Simulation summary

Calculations on the (0001) surface of Sc4IrNi2 [R-3m] (7.2 Å film) with r²SCAN yield a density of states within about 0.2 eV of the Fermi level of 0.610 states/eV per atom.
Calculations on a (110)-oriented tetragonal Pt$_{5}$Fe surface [P4/mmm] (7.7 Å film) with r²SCAN (remark: doubtful) yield a density of states within about 0.2 eV of the Fermi level of 0.974 states/eV per atom.
With GGA-PBEsol, we obtain for a (100)-oriented orthorhombic Mn$_{5}$Ge surface [Cmmm] (3.7 Å film) (remark: doubtful) a density of states within about 0.2 eV of the Fermi level of 1.091 states/eV per atom, a spin polarisation near the Fermi level of -27.49 % and a largest spin moment on one atom of 2.855 μB.
With GGA-PBEsol, we obtain for monoclinic Cu$_{2}$Ca$_{2}$Si [C2/c] a density of states within about 0.2 eV of the Fermi level of 0.360 states/eV per atom, a shear modulus (Hill average) of 32.11 GPa, a Young's modulus (Hill average) of 82.29 GPa, a Poisson's ratio (Hill average) of 0.282, a longitudinal speed of sound in a polycrystal of 5.071 km/s and a transverse speed of sound in a polycrystal of 2.796 km/s.
With HSE, we obtain for the (100) surface of YbGa2Al2 [I4/mmm] (6.2 Å film) (remark: doubtful) a density of states within about 0.2 eV of the Fermi level of 0.354 states/eV per atom.
With HSEsol+SOC, we obtain for the (101) surface of PdTl2 [I4/mcm] (6.5 Å film) a density of states within about 0.2 eV of the Fermi level of 0.390 states/eV per atom.
With optB88-vdW, we obtain for orthorhombic Ni$_{5}$Co [Cmmm] a density of states within about 0.2 eV of the Fermi level of 1.379 states/eV per atom, a spin polarisation near the Fermi level of -77.83 % and a largest spin moment on one atom of 1.645 μB.
With LDA, we obtain for a (10$\bar{1}$0)-oriented hexagonal Zn$_{3}$Ag$_{3}$Mg surface [P6$_{3}$/m] (13.0 Å film) a density of states within about 0.2 eV of the Fermi level of 0.294 states/eV per atom.